First-principles data

With r2SCAN, we obtain for Si3N4 in P63/m, No. 176 (β-Si3N4-type phase, compressive loading in the [2-1-10] direction, remaining stresses relaxed to zero) a deformation energy (12% compressive strain) of 151.4 meV atom⁻¹, a deformation energy (14% compressive strain) of 202.0 meV atom⁻¹ and a deformation energy (14.2% compressive strain) of 208.7 meV atom⁻¹.
With LDA, we obtain for a TiO2/SnO2 superlattice (rutile phase, (100) stacking) (2 and 1 cation planes in turn, stress-free, space group Pnn2, the ideal rutile cell's axes, single domain at 0 K and fixed strain) (remark: the same calculation in r2SCAN+rVV10 missed its lab check; the rutile cell can't hold a distortion that may lower it; functionals disagree on how polar it is; the cell is polar, so this may be a frozen ferroelectric's response; undoped rutile TiO2 comes out much too soft) an out-of-plane ε_r between E = ±1 MV/cm of 31.3, a field-induced out-of-plane polarization at 1 MV/cm of 2.69 μC/cm2 and a capacitive energy density with an electric field of 1 MV/cm across the layers of 1.34 J/cm³.
With ωB97M-V//ωB97X-D3(BJ), we obtain for the reactant complex of the gas-phase reaction HfCpCl3 + SiF(OH)(OSiH3)2 → Hf(OSiF(OSiH3)2)CpCl2 + HCl (singlet; second reactant: a molecular model of a silanol beside a fluoride; surface modeled: silica) (remark: not checked against measurements) an enthalpy relative to the separated reactants at 298 K of -60.5 kJ/mol.
With PBE0-D3(BJ)//ωB97X-D3(BJ), we obtain for the gas-phase dissociative electron attachment e⁻ + VOBr2 → VBr2 + O⁻ (remark: not checked against measurements) a thermochemical onset at 0 K of 4.14 eV.
With HSE06, we obtain for Ir on Al's site in wurtzite AlN in P63mc a r_min(Ir–N), charge state q = -4 of 2.11 Å and a displacement of Ir from the lattice site in charge state -4 of 0.58 Å.
Calculations on CH3CH2CH2C* → CH3CH2CHC* + H* on N/Ti-terminated TiN(100) with rev-vdW-DF2 yield a breaking C-H bond distance at the TS of 1.87 Å, an absolute value of the transition-state imaginary frequency, frozen slab of 220 cm^-1, a Bader charge on the adsorbate in the transition state (net) of -0.48 e and a ZPE correction to E_a,fwd of -0.14 eV.
With r2SCAN-D4//ωB97X-D3(BJ), we obtain for the gas-phase dissociative electron attachment e⁻ + Ir(MeCp)(C2H4)2 → Ir(C2H4)2⁻ + MeCp (remark: not checked against measurements) a thermochemical onset at 0 K of 2.73 eV.
Calculations on polar orthorhombic (Pca21) HfO2 with Si on 6.25% of the cation sites, with the dopants filling adjacent cation planes in turn, normal to the polar phase's b axis (stress-free, Hf30Si2O64 cell) with PBEsol (remark: not checked against measurements; uncertain, as one strain is very soft) yield an isotropic aggregate bulk modulus, (K_V + K_R)/2 of 201 GPa and a shear modulus (Voigt–Reuss–Hill average) of 92 GPa.
With r2SCAN with HSE06 band edges, we obtain for interstitial Ag in 4H-SiC in P63mc (with the pure elements as reservoirs) (remark: a lower state may be missing; not checked against measurements) a defect formation energy E^f for a mid-gap Fermi level of 9.78 eV and a q minimizing the formation energy E_f(q) at E_F = E_g/2 above the VBM of 1 e.
With RPBE//rev-vdW-DF2, we obtain for CH/Rh(111) (remark: the same calculation in rev-vdW-DF2 missed its lab check) a formation energy w.r.t. CH4(g) + H2(g) of 1.02 eV.
With r2SCAN, we obtain for a vacancy of In in bixbyite In2O3 in Ia-3 (on the In site with 6 O neighbours at a mean 2.18 Å, net spin 1 μB at charge -2 and 0 μB at charge -3, in a metastable form at charge -2) (remark: one charge is never the lowest (negative U); the host also self-traps holes; such barriers missed their lab check, and real ones can be far lower) a Marcus-theory energy barrier to hole capture, initial charge -3 of 0.36 eV.
Calculations on the gas-phase dissociative ionization e⁻ + ScH(NHMe)2 → Sc(NHMe)2⁺ + H + 2 e⁻ with PBE0-D3(BJ)//ωB97X-D3(BJ) (remark: not checked against measurements) yield a thermochemical onset at 0 K of 8.50 eV.
With r2SCAN with semicore states, we obtain for an O atom (bonded to 2 In and 2 Zn at 1.96 to 2.31 Å) in amorphous In-Ga-Zn oxide (In:Ga:Zn = 3:1:2) (defect-free, quenched sample 1) (remark: such values missed their lab check; a learned potential made the glass; the sign means little, as η is near 1) a ¹⁷O quadrupolar coupling constant C_Q of -3.10 MHz.
With rev-vdW-DF2//r2SCAN+rVV10, we obtain for the reaction O-InMe2* + H → O-InMe(CH2)* + H2 (hydrogen abstraction by a radical; following O-H* + InMe3 → O-InMe2* + CH4; the grafted In is bonded to one O and one OH of the surface) on (101) face of α-cristobalite (SiO2) bearing 4.9 single silanols (≡Si–OH) per square nanometre (lateral cell size 1.63 nm²) (remark: not checked against measurements) an overall reaction energy ΔE (isolated reactants → isolated products) of -0.10 eV, a reaction energy from isolated reactants to adsorbed products (before desorption) of -0.17 eV and an energy of desorption of the volatile reaction product of 0.07 eV.
With B2GP-PLYP-D3(BJ)//ωB97X-D3(BJ), we obtain for gas-phase RuBr2(CO)2 fragmenting into RuBr(CO)2 and atomic bromine (remark: not checked against measurements) a bond dissociation energy at 0 K of 2.50 eV.
With r2SCAN, we obtain for defect complex of an oxygen vacancy and an added fluorine atom near the a-HfO2/a-InGa3Zn2O8 heterointerface (within non-crystalline HfO2, 0.1 Å from interface no. 2) (remark: one site in one model; the defect moves or rebonds away from this site; a lower structure may be missing; not checked against measurements) a DFT reaction energy of passivation against F2 molecules, E_F at mid-gap in amorphous InGa3Zn2O8 (negative values exothermic) of -2.59 eV and a passivation energy relative to HF less 1/2 H2, E_F at midgap of amorphous InGa3Zn2O8 (negative if exothermic) of 0.23 eV.
With r2SCAN+rVV10 on rescaled rev-vdW-DF2 geometries, we obtain for Pt_Ni in the outermost plane of δ-Ni2Si(100) (Ni termination) (lattice parameters b < a < c) (remark: the same calculation in rev-vdW-DF2 missed its lab check on pure metals; the clean slab may be magnetic; run without spin, though it may be magnetic) a Pt_Ni defect formation energy (μ_Pt from solid Pt, μ_Ni from ferromagnetic bulk Ni) of -0.42 eV.
Calculations on gaseous RuCl3(OH)⁺ (doublet, cation of: trichloro(hydroxo)ruthenium) with ωB97X-D3(BJ) yield a max. bond angle Cl-Ru-O of 113 degrees.
With harmonic transition-state theory on optB88-vdW//rev-vdW-DF2, we obtain for SiI2N(C(CH3)(NCH(CH3)2))(CH(CH3)2)* decomposition to SiI2* and iPr-amd* on NiSi(111) with Ni/Si termination (iPr-amd: N,N'-diisopropylacetamidinate) (remark: the same calculation in rev-vdW-DF2 missed its lab check on barriers; close to its periodic image, so may depend on the cell's size; further bonds break past the saddle) a log10 of the forward rate coefficient in s⁻¹ at 200 °C of 4.4, a log10 of the forward rate coefficient in s⁻¹ at 300 °C of 5.9 and a log10 of the forward rate coefficient in s⁻¹ at 400 °C of 7.0.
With r2SCAN on HSE06 geometries, we obtain for carbon at the oxygen position in beta-Ga2O3 in C2/m, No. 12 (charge +3, spin 1/2, on the O site with 3 Ga at a mean 1.91 Å, about C1 symmetry, nucleus: Ga with 5 O at 1.90 to 2.01 Å, 3.41 Å from the atom with the most spin) (remark: this charge is never the stable one; the isotropic part lacks core polarization; in a test radical the isotropic part was over 25% off the all-electron value) a ⁶⁹Ga isotropic hyperfine coupling of 26.1 MHz and an axial hyperfine coupling constant b of ⁶⁹Ga (with A∥ = a + 2b) of 1.83 MHz.
Calculations on SiOF(OH)(g) dissociating to SiOF(g) and OH(g) with PBE0-D3(BJ)//ωB97X-D3(BJ) (remark: not checked against measurements) yield a bond dissociation energy at 0 K of 5.13 eV.
With LAK on r2SCAN geometries, we obtain for a Ga atom (neighbours O at 1.89, 1.92, 1.96, 2.03 and 2.06 Å; nearest metal In at 3.09 Å; 2.54 Å from the defect) at interstitial H (charge +1; as a hydroxyl; nearest metals Ga at 2.5 Å, Ga at 2.7 Å, In at 2.7 Å, In at 2.7 Å and Ga at 2.8 Å) in amorphous In-Ga oxide (In:Ga = 1:1) (remark: such values missed their lab check; a learned potential made the glass) a quadrupole interaction constant C_Q of the ⁷¹Ga nucleus of -8.6 MHz and an electric-field-gradient (EFG) asymmetry η of 0.52.
With r2SCAN+rVV10, we obtain for the reaction MoCl5 → MoCl4* + Cl* at a full inhibitor layer of methanethiol (bound by MeSH → CH3S* + ½ H2; 7.8 per nm²), less one molecule per cell, on clean (110) surface of molybdenum (slab cell with a surface area of 1.54 nm²) (remark: not checked against measurements; from a constrained structure, not a true saddle; the adsorbed precursor is ionized, so this holds only at about one per cell; the inhibitors move aside, over an unknown barrier) an E_a from the adsorbed state of 0.91 eV.
With ωB97M-V//ωB97X-D3(BJ), we obtain for dissociative electron capture by gaseous TiF(OH)2 to form the TiF(OH)⁻ anion and neutral OH (remark: not checked against measurements) a thermochemical onset at 0 K of 4.34 eV.
Calculations on the band of the rock of SiH3 bonded to Ge (2 modes per cell) at the reacting site after the step SiH4(g) → SiH3* + H* (at two bonded surface atoms (bare Ge and bare Ge)) on Si(110) with adsorbed H covering the rest of the surface (A_cell = 1.3 nm²) with PBEsol (remark: not checked against measurements; the product may have lower forms; rough, from few k-points) yield an IR band intensity per simulation cell (sum over both field directions parallel to the surface) of 5.9 km/mol.
Calculations on the gas-phase dissociative electron attachment e⁻ + PhEt → C8H9⁻ (SMILES C[CH]c1ccccc1) + H (parent molecule: ethylbenzene) with CCSD(T)//ωB97X-D3(BJ) (remark: not checked against measurements) yield a thermochemical onset at 0 K of 2.93 eV.
With scalar-relativistic r2SCAN, we obtain for an isolated pair of neutral Ne and W atoms (lowest electronic state found, the interaction energy over the bare nuclei's repulsion) (remark: not checked against measurements; lacks spin-orbit coupling, which matters here) a ratio of the interatomic potential to the unscreened nuclear Coulomb repulsion at 1.4 Å of 0.00183, a ratio of the interatomic potential to the unscreened nuclear Coulomb repulsion at 1.5 Å of 0.00126, a ratio of the interatomic potential to the unscreened nuclear Coulomb repulsion at 1.6 Å of 0.000884, a ratio of the interatomic potential to the unscreened nuclear Coulomb repulsion at 1.8 Å of 0.000488, a ratio of the interatomic potential to the unscreened nuclear Coulomb repulsion at 2 Å of 0.000296 and a ratio of the interatomic potential to the unscreened nuclear Coulomb repulsion at 2.2 Å of 0.000166.
Calculations on a hydrogen interstitial defect in monoclinic HfO2 in P21/c, No. 14 (charge +1, C1 symmetry, local vibrational mode: the 2nd highest of 2, a bend or wag of H across its bond to O) with r2SCAN yield a harmonic frequency of 956 cm^-1 and a harmonic vibrational frequency with ¹⁸O substituted for ¹⁶O at an O site 0.98 Å from the defect H atom of 953 cm^-1.
Calculations on the reaction O-H* + Ru(EtCp)2 → O-Ru(EtCp)* + EtCpH (Ru(EtCp)2 = bis(ethylcyclopentadienyl)ruthenium) at a full inhibitor layer of butylphosphonic acid (bound by BuPO3H2 + OH* → PC4H10O3* + H2O; 1.4 per nm²), less one molecule per cell, on amorphous WO3 with 4.1 OH/nm² (model of the native oxide on W) (slab cell with a surface area of 1.46 nm²) with optB88-vdW//r2SCAN+rVV10 (remark: not checked against measurements; one patch of a glass that a learned potential made) yield an adsorbed-product state energy with respect to the isolated reactants of -0.79 eV.
With rev-vdW-DF2, we obtain for the reaction CHOH* → COH* + H* on Al-terminated RuAl(100) a breaking C-H bond distance at the TS of 1.92 Å, an absolute value of the transition-state imaginary frequency, frozen slab of 616 cm^-1, a Bader charge on the adsorbate in the transition state (net) of -1.90 e and a ZPE correction to E_a,fwd of -0.14 eV.
Calculations on breakdown of Al(C2H5)I already adsorbed on Al-terminated θ-CuAl2(001) into co-products AlI* and C2H5* with r2SCAN+rVV10//rev-vdW-DF2 (remark: the same calculation in rev-vdW-DF2 missed its lab check) yield a transition-state energy relative to the adsorbed reactant of 0.61 eV.
With LAK on r2SCAN geometries, we obtain for a Zn atom (with a share of the trapped electrons; neighbours O at 2.00, 2.11 and 2.21 Å; nearest metal Zn at 2.50 Å; 1.53 Å from the defect) at an O vacancy (charge 0; the missing O was bonded to 1 Ga and 3 Zn; nearest metals Zn at 1.5 Å, Zn at 1.6 Å, Zn at 1.9 Å, Ga at 2.6 Å and Zn at 3.1 Å) in amorphous multicomponent oxide with In, Ga and Zn cations in a mole ratio of 1:3:6 (remark: such values missed their lab check; a learned potential made the glass; includes a lasting rearrangement of the glass) a ⁶⁷Zn quadrupolar coupling constant C_Q of 23.3 MHz and an electric-field-gradient (EFG) asymmetry η of 0.85.